Simulation summary

Crystal	Space group	System	Method	Remark	Result	measured
stannite CuMn₂InSe₄	-	neutral V_Mn, 32-atom cell, from the pure elements	MACE-MPA-0 (machine-learned potential)	-	defect formation energy 0.83 eV	-
MgRuNiGa	F4̄3m, No. 216	neutral Ni_Ga, 32-atom cell, from the pure elements	DFT-HSE06	doubtful: it includes the strain energy of another functional's geometry	defect formation energy 2.52 eV	-
Cu2FeGe3	Cmmm	-	DFT-r2SCAN	-	lattice constant a 4.902 Å; lattice constant b 9.129 Å; lattice constant c 4.040 Å; density 7.364 g/cm³; mean distance to the nearest neighbour 2.448 Å; mean distance from Cu to its 10 nearest neighbours 2.538 Å	-
Fe₄Ir	I4/m, No. 87	(110)-oriented surface, 9.1 Å film	DFT-PBEsol	-	density of states within about 0.2 eV of the Fermi level 1.151 states/eV per atom; spin polarisation near the Fermi level -13.00 %; largest spin moment on one atom 2.921 μB	-
ScZrNi₂	Fm3̄m, No. 225	-	SevenNet-l3i5 (machine-learned potential)	-	shear modulus (Hill average) 29.73 GPa; Young's modulus (Hill average) 82.38 GPa; elastic constant C11 167.0 GPa; elastic constant C12 96.62 GPa; elastic constant C44 26.56 GPa; Poisson's ratio (Hill average) 0.386	-
SnPb2TeO4Br2	Amm2	-	DFT-PBEsol	-	transverse speed of sound in a polycrystal 1.822 km/s; elastic Debye temperature 224.3 K	-
InGaAl₃P₅	Cm, No. 8	neutral V_P (site 3 of 5), 30-atom cell	DFT-PBEsol	doubtful: the moment doesn't fit the electron count, so bands are partly filled on this k-mesh	calculated widest gap near the Fermi level 0.333 eV; calculated gap between filled and empty levels 0.000 eV	-
Tl₂ReBr₆	C2/m, No. 12	-	SCAN	not the ground state	mean electron mass 0.83 m_e	-
Y₁₅LuAs₂P₆Te₈	Cm, No. 8	-	HSE12	-	density of states within about 0.4 eV of the Fermi level 0.288 states/eV per atom	-
chalcopyrite CuAlSe₂	I4̄2d, No. 122	P_Cu, 1 in 10	DFT-HSE06	-	calculated widest gap near the Fermi level 1.623 eV; calculated gap between filled and empty levels 1.623 eV	undoped CuAlSe2 (chalcopyrite, I-42d): band gap = 2.7 eV (direct)
Cu₃Mo₂O₉	P1̄, No. 2	H_O (site 3 of 9), 1 in 18	DFT-HSE06	-	calculated gap between filled and empty levels 1.028 eV; net spin moment of the cell 5 μB; largest spin moment on one atom 0.736 μB	-
Sr₅LuO₁₂	P1, No. 1	middle pair	DFT-PBEsol	-	shortest distance between the two Lu atoms 3.660 Å	-
Ba3O2	I41md	(110) surface, 8.2 Å film	DFT-r2SCAN	-	work function 1.92 eV	-
HfCuGeSi	P4/nmm	neutral Hf interstitial, 32-atom cell, from the pure elements	DFT-PBEsol	-	defect formation energy 3.32 eV	-
In3Se2	Fdd2	(100) surface, 9.1 Å film	DFT-HSE06	doubtful: it includes the strain energy of another functional's geometry	surface energy 0.22 J/m2	-
RhNiCuZn	F4̄3m, No. 216	(110)-oriented surface, 10.2 Å film	DFT-HSE06	-	calculated band gap 0.00 eV	-